Calculated properties

Crystal  Symmetry  Case  experiment  Functional  Remark  Result
Sc3Fe7B2  R-3m  (10-14) slab  -  r2SCAN  -  surface energy 2.42 J/m²
ZrIrAl  P-62m  (11-20) slab  -  r2SCAN  -  surface energy 1.98 J/m²
Sc6Ni2Pd  Immm  -  -  r2SCAN  -  net magnetic moment 0.00 μB per atom
SrRh4Sb12  Im-3  -  -  r2SCAN  -  density 7.84 g/cm³; energy above competing phases 38 meV/atom; cohesive energy 3.68 eV/atom; states at Fermi level 0.49 per eV per atom
MgZnSn  F-43m  (100) slab  -  r2SCAN  -  surface energy 0.84 J/m²
Ag4SiO4 (silver orthosilicate)  P42/n  -  -  HSE06  -  calculated band gap 1.86 eV
Lu16Bi15IrO48  R3  -  -  r2SCAN  -  net magnetic moment 0.00 μB per atom
CsSmCdTe3  Cmcm  -  -  r2SCAN+rVV10  -  shear modulus 14 GPa; Young's modulus 34 GPa
Mn6AlSi  P4/mmm  -  -  r2SCAN  -  largest atomic moment 3.55 μB; magnetisation 0.35 T; size of the spin polarisation at Fermi level 77 %; lead of parallel spins over the best other order -195 meV per magnetic atom
alpha-Zr5Si4  -  (101) slab  -  r2SCAN  -  surface energy 1.89 J/m²
HgGa4Sb4Te  R3m  -  -  HSE06  -  calculated least direct gap 0.57 eV; calculated band gap with spin-orbit coupling 0.30 eV
Er2OS2  P21/c  (10-2) surface  -  HSE06, as a correction to r2SCAN  4f levels left out  electron affinity by HSE06 2.56 eV; ionisation energy by HSE06 at the most stable face 6.20 eV
TaPd6In  P4/mmm  -  -  r2SCAN  -  volume 15.6 Å³ per atom
LiMg7  P-6m2  -  -  r2SCAN  -  elongation of the equilibrium shape 1; flatness of the equilibrium shape 1.01; share of the equilibrium shape on its main form of face 46 %; mean surface energy of the equilibrium shape 0.69 J/m²; formation energy of a 5 nm particle 0.104 eV per atom; sphericity of the equilibrium shape 0.93
cubic barium titanate  -  -  BaTiO3 (P4mm): formation enthalpy -394.8 kcal/mol, or -3.424 eV/atom  r2SCAN+U+rVV10  -  formation energy -3.44 eV per atom
Hf4ZrC5  I4/m  -  -  r2SCAN  -  density 11.40 g/cm³; energy above competing phases 3 meV/atom; cohesive energy 7.99 eV/atom; states at Fermi level 0.12 per eV per atom
Y2AgS  Cmcm  -  -  HSE06  -  calculated band gap 0.00 eV
NbMnPd6  P4/mmm  -  -  r2SCAN  -  density 10.81 g/cm³; energy above competing phases -33 meV/atom; cohesive energy 4.73 eV/atom; states at Fermi level 0.25 per eV per atom
PdBi  P63/mmc  -  -  r2SCAN  -  bulk modulus 100 GPa
SrTi2O5  C2  -  -  r2SCAN  -  calculated band gap 2.45 eV
Sb3Te2  R-3m  (01-18) slab  -  r2SCAN  -  adsorption energy of whole H2O in r2SCAN -0.27 eV
Ni5SiS2  I4/mmm  neutral S vacancy, S-rich  -  r2SCAN  -  formation energy 2.32 eV
Co3Ga2Ge2  R-3m  -  -  r2SCAN+rVV10  -  formation energy -0.13 eV per atom
MgNb2Ru3  P-3m1  (10-11) slab  -  r2SCAN  -  work function 3.88 eV